DFT results

Formula; System; Theory; Remark; Thermochemical reaction threshold ΔE(0 K) [eV]
gas-phase ion-pair formation e⁻ + SiMe2(NEt2) → SiMe2⁻ + NEt2⁺ (rearranged) + e⁻; -; ωB97M-V//ωB97X-D3(BJ); not checked against measurements; 7.51
gas-phase EI fragmentation CH3CHF2 + e⁻ → [CH3CF2]⁺ + H + 2e⁻; parent molecule: 1,1-difluoroethane; CCSD(T)//ωB97X-D3(BJ); -; 12.06
gas-phase ion-pair formation e⁻ + 4-MeOC6H4NH2 → C7H8NO⁺ (SMILES COc1ccc([NH])cc1) + H⁻ + e⁻; parent molecule: 4-methoxyaniline; B2GP-PLYP-D3(BJ)//ωB97X-D3(BJ); not checked against measurements; 10.17
gas-phase dissociative ionization e⁻ + Ru(allyl)(CO) → Ru(allyl)⁺ + CO + 2 e⁻; -; r2SCAN-D4//ωB97X-D3(BJ); not checked against measurements; 9.07
the gas-phase dissociative electron attachment e⁻ + SnH(OMe)3 → SnH(OMe)2⁻ + OCH3; -; r2SCAN-D4//ωB97X-D3(BJ); not checked against measurements; 0.51
fragmentation of an isolated W(CO)4(OH2) molecule into W(CO)4⁻ and H2O upon electron attachment; -; B2GP-PLYP-D3(BJ)//ωB97X-D3(BJ); not checked against measurements; -0.77
F⁻ + CBr3⁺ ion-pair channel of gas-phase CFBr3 under electron impact; -; CCSD(T)//ωB97X-D3(BJ); not checked against measurements; 8.89
appearance of Cl⁺ from gaseous MoCl(CO) under electron impact (co-products: Mo(CO) + 2 e⁻); -; B2GP-PLYP-D3(BJ)//ωB97X-D3(BJ); not checked against measurements; 17.77
appearance of F⁺ from gaseous C5F12 under electron impact (co-products: CF3CF2CF2CF2CF2 + 2 e⁻); parent molecule: perfluoropentane; ωB97M-V//ωB97X-D3(BJ); -; 22.74
gas-phase EI fragmentation SbF2Br + e⁻ → [SbFBr]⁺ + F + 2e⁻; -; PBE0-D3(BJ)//ωB97X-D3(BJ); not checked against measurements; 12.95
reaction Cr(PF3)3(g) + e⁻ → Cr(PF3)2⁺(g) + PF3(g) + 2e⁻; -; B2GP-PLYP-D3(BJ)//ωB97X-D3(BJ); "not checked against measurements; a ground state's spin is unsure"; 6.48
gas-phase dissociative ionization e⁻ + PhCF3 → Ph + CF3⁺ + 2 e⁻; parent molecule: trifluoromethylbenzene; ωB97M-V//ωB97X-D3(BJ); -; 13.71
gas-phase ion-pair formation e⁻ + AlCl2(NEtMe) → AlCl2⁻ + NEtMe⁺ (rearranged) + e⁻; -; ωB97M-V//ωB97X-D3(BJ); not checked against measurements; 6.78
the gas-phase dissociative electron attachment e⁻ + Si(nPr)(OMe) → Si(nPr)⁻ + OCH3; -; PBE0-D3(BJ)//ωB97X-D3(BJ); not checked against measurements; 3.47
gas-phase dissociative electron attachment e⁻ + Pt(MeCp)Me2 → Pt(MeCp)Me + CH3⁻; -; r2SCAN-D4//ωB97X-D3(BJ); "not checked against measurements; a ground state's spin is unsure"; 2.59
gas-phase electron-impact dissociative ionization Pd(CO) + e⁻ → Pd⁺ + CO + 2e⁻; -; CCSD(T)//ωB97X-D3(BJ); "not checked against measurements; a large triples correction"; 10.10
gas-phase dissociative ionization e⁻ + CH2OMe → OCH3⁺ (rearranged) + CH2 + 2 e⁻; parent molecule: methoxymethyl radical; ωB97M-V//ωB97X-D3(BJ); not checked against measurements; 11.32
Cl⁻ + Si(NH3)⁺ ion-pair channel of gas-phase SiCl(NH3) under electron impact; -; B2GP-PLYP-D3(BJ)//ωB97X-D3(BJ); not checked against measurements; 7.10
the gas-phase dissociative electron attachment e⁻ + MoH2Cl → MoHCl⁻ + H; -; r2SCAN-D4//ωB97X-D3(BJ); not checked against measurements; 0.73
appearance of H⁺ from gaseous CF3CH2 under electron impact (co-products: CF3CH + 2 e⁻); parent molecule: 2,2,2-trifluoroethyl radical; ωB97M-V//ωB97X-D3(BJ); not checked against measurements; 18.25
the gas-phase dissociative ionization e⁻ + RuCl2Br2 → RuClBr2⁺ + Cl + 2 e⁻; -; PBE0-D3(BJ)//ωB97X-D3(BJ); "not checked against measurements; a ground state's spin is unsure"; 11.65
gas-phase dissociative electron attachment e⁻ + MoCl4(NEtMe) → MoCl4 + NEtMe⁻; -; ωB97M-V//ωB97X-D3(BJ); not checked against measurements; 1.14
gas-phase dissociative ionization e⁻ + ZnMeI → ZnMe⁺ + I + 2 e⁻; -; r2SCAN-D4//ωB97X-D3(BJ); not checked against measurements; 10.90
reaction WO2(OH)(g) + e⁻ → WO2⁺(g) + OH(g) + 2e⁻; -; CCSD(T)//ωB97X-D3(BJ); not checked against measurements; 13.91
gas-phase dissociative electron attachment e⁻ + MoCp(CO)2(NO) → Mo(CO)2(NO)⁻ + Cp; -; B2GP-PLYP-D3(BJ)//ωB97X-D3(BJ); not checked against measurements; 3.52
dissociative electron attachment to gas-phase Si2HCl5 yielding SiCl3SiHCl⁻ + Cl; parent molecule: pentachlorodisilane; PBE0-D3(BJ)//ωB97X-D3(BJ); not checked against measurements; 1.71
the gas-phase dissociative electron attachment e⁻ + RuHCl3 → RuCl3⁻ + H; -; PBE0-D3(BJ)//ωB97X-D3(BJ); "not checked against measurements; a ground state's spin is unsure"; -1.37
appearance of Br⁺ from gaseous ZrBr2 under electron impact (co-products: ZrBr + 2 e⁻); -; r2SCAN-D4//ωB97X-D3(BJ); "not checked against measurements; a ground state's spin is unsure"; 16.46
gas-phase ion-pair formation e⁻ + MoOCl(OMe) → MoO(OMe)⁺ + Cl⁻ + e⁻; -; CCSD(T)//ωB97X-D3(BJ); "not checked against measurements; some of this molecule's thresholds have a large triples correction"; 8.46
ion-pair dissociation of gaseous CdCl into Cd⁺ and Cl⁻ by electron impact; -; CCSD(T)//ωB97X-D3(BJ); not checked against measurements; 7.24
Br⁻ + BBr(SH)⁺ ion-pair channel of gas-phase BBr2(SH) under electron impact; -; r2SCAN-D4//ωB97X-D3(BJ); not checked against measurements; 8.03
gas-phase dissociative ionization e⁻ + SnH2(tBu) → SnH(tBu) + H⁺ + 2 e⁻; -; CCSD(T)//ωB97X-D3(BJ); not checked against measurements; 15.63